r2SCAN run on C1 W1 (No. 187), vacancy-assisted Zr migration, on W's site, paired with a vacancy of W finished: Bader charge of Zr (in the lowest state) = 1.87 e, magnetic moment of Zr (in the lowest state) = 0 μB, relaxation volume (in the lowest state) = 2.7 Å³, shortest Zr-C distance (in the lowest state) = 2.23 Å, shortest Zr-W distance (in the lowest state) = 2.84 Å
r2SCAN run on monoclinic HfO2 (No. 14), Zr(Hf)–V(O), charge -2, on the O site with 4 Hf at 2.14 to 2.25 Å, atom: Zr with 6 O at 2.11 to 2.30 Å, part of the defect (remark: the ground state's spin is unsure; the vacancy's electrons may be shared out unevenly) finished: Bader charge of Zr (ground state) = 1.78 e